DFT results

Within r2SCAN+U, Tl2HgUBr6 (space group P1, no. 1) is found to have a number of electrons in occupied 5f states per U atom of 2.8, a mean energy of the filled uranium 5f states measured from the valence band edge of -0.76 eV, a number of electrons in occupied 4p states per Br atom of 5.3 and a mean energy of the filled bromine 4p states measured from the valence band edge of -1.88 eV.
Within r2SCAN, MgPdAu4 (space group C2/m, no. 12) is found to have a number of electrons in occupied 4d states per Pd atom of 9.5, a mean energy of the filled palladium 4d states measured from the Fermi level of -2.41 eV, a number of electrons in occupied 5d states per Au atom of 9.8 and a mean energy of the filled gold 5d states measured from the Fermi level of -4.54 eV.
K3Er3ZrS8 (space group R-3m, no. 166) was studied in r2SCAN+rVV10, where its number of electrons in occupied 3p states per K atom equals 6.0, its mean energy of the filled potassium 3p states measured from the valence band edge equals -12.83 eV, its number of electrons in occupied 5d states per Er atom equals 1.8, its number of electrons in occupied 4d states per Zr atom equals 2.5, its number of electrons in occupied 3p states per S atom equals 4.9 and its mean energy of the filled sulfur 3p states measured from the valence band edge equals -1.69 eV.
Within r2SCAN+rVV10, Bi4CuTe7 (space group P-3m1, no. 164) is found to have a number of electrons in occupied 6s states per Bi atom of 1.9, a mean energy of the filled bismuth 6s states measured from the Fermi level of -10.92 eV, a number of electrons in occupied 6p states per Bi atom of 2.6, a number of electrons in occupied 3d states per Cu atom of 9.8, a mean energy of the filled copper 3d states measured from the Fermi level of -2.22 eV and a number of electrons in occupied 5s states per Te atom of 1.9.
Ni5GeSb (space group P4/mmm, no. 123) was studied in r2SCAN, where its number of electrons in occupied 3d states per Ni atom equals 8.9, its mean energy of the filled nickel 3d states measured from the Fermi level equals -2.08 eV, its number of electrons in occupied 4s states per Ge atom equals 1.4, its mean energy of the filled germanium 4s states measured from the Fermi level equals -10.09 eV, its number of electrons in occupied 4p states per Ge atom equals 3.3 and its mean energy of the filled germanium 4p states measured from the Fermi level equals -4.33 eV.
Within r2SCAN, ordered Zr2Ga0.5Al0.5 (space group P4/mcc, no. 124) is found to have a number of electrons in occupied 3p states per Al atom of 2.4 and a mean energy of the filled aluminum 3p states measured from the Fermi level of -1.89 eV.
Within r2SCAN, Hf5O2 (space group C2/c) is found to have a number of electrons in occupied 5d states per Hf atom of 2.8, a mean energy of the filled hafnium 5d states measured from the Fermi level of -2.13 eV, a number of electrons in occupied 2p states per O atom of 4.8 and a mean energy of the filled oxygen 2p states measured from the Fermi level of -7.56 eV.
La3Pd2In3 (space group P-62m, no. 189) was studied in r2SCAN, where its number of electrons in occupied 5s states per In atom equals 1.2, its mean energy of the filled indium 5s states measured from the Fermi level equals -5.27 eV, its number of electrons in occupied 5p states per In atom equals 2.0 and its mean energy of the filled indium 5p states measured from the Fermi level equals -1.77 eV.
Within r2SCAN, YRh2Al5 (space group Immm, no. 71) is found to have a number of electrons in occupied 4d states per Y atom of 1.9, a mean energy of the filled yttrium 4d states measured from the Fermi level of -2.24 eV, a number of electrons in occupied 4d states per Rh atom of 8.6, a mean energy of the filled rhodium 4d states measured from the Fermi level of -3.12 eV, a number of electrons in occupied 3p states per Al atom of 2.1 and a mean energy of the filled aluminum 3p states measured from the Fermi level of -3.57 eV.
Within r2SCAN, RhGeTe (space group P21, no. 4) is found to have a number of electrons in occupied 4d states per Rh atom of 8.3, a mean energy of the filled rhodium 4d states measured from the valence band edge of -2.91 eV, a number of electrons in occupied 4s states per Ge atom of 1.6, a mean energy of the filled germanium 4s states measured from the valence band edge of -8.20 eV, a number of electrons in occupied 4p states per Ge atom of 2.5 and a mean energy of the filled germanium 4p states measured from the valence band edge of -3.00 eV.
Within r2SCAN, SrAg2InAl (space group Imm2, no. 44) is found to have a number of electrons in occupied 4d states per Ag atom of 9.8, a mean energy of the filled silver 4d states measured from the Fermi level of -5.14 eV, a number of electrons in occupied 5s states per In atom of 1.3, a mean energy of the filled indium 5s states measured from the Fermi level of -5.75 eV, a number of electrons in occupied 5p states per In atom of 2.7 and a mean energy of the filled indium 5p states measured from the Fermi level of -2.49 eV.
Within r2SCAN, Pr2ZnPdO6 (space group P21/c, no. 14) is found to have a number of electrons in occupied 5d states per Pr atom of 1.2, a mean energy of the filled praseodymium 5d states measured from the valence band edge of -2.90 eV, a number of electrons in occupied 3d states per Zn atom of 9.9, a mean energy of the filled zinc 3d states measured from the valence band edge of -4.86 eV, a number of electrons in occupied 4d states per Pd atom of 7.9 and a mean energy of the filled palladium 4d states measured from the valence band edge of -3.53 eV.
Within r2SCAN, YPt10Bi (space group Pmmm, no. 47) is found to have a number of electrons in occupied 6p states per Bi atom of 2.6 and a mean energy of the filled bismuth 6p states measured from the Fermi level of -4.42 eV.
Sr2BiAmO6 (space group P21/c, no. 14) was studied in r2SCAN, where its number of electrons in occupied 6s states per Bi atom equals 1.7, its mean energy of the filled bismuth 6s states measured from the valence band edge equals -8.46 eV, its number of electrons in occupied 6p states per Bi atom equals 1.3, its mean energy of the filled bismuth 6p states measured from the valence band edge equals -4.31 eV, its number of electrons in occupied 6d states per Am atom equals 1.5 and its mean energy of the filled americium 6d states measured from the valence band edge equals -3.53 eV.
Within r2SCAN, Mn2Pd9As (space group P4/mmm, no. 123) is found to have a number of electrons in occupied 4p states per As atom of 3.2 and a mean energy of the filled arsenic 4p states measured from the Fermi level of -4.93 eV.
FrLiZnS2 (space group I-4m2) was studied in r2SCAN, where its number of electrons in occupied 3d states per Zn atom equals 10, its mean energy of the filled zinc 3d states measured from the valence band edge equals -5.82 eV, its number of electrons in occupied 3p states per S atom equals 5.3 and its mean energy of the filled sulfur 3p states measured from the valence band edge equals -1.45 eV.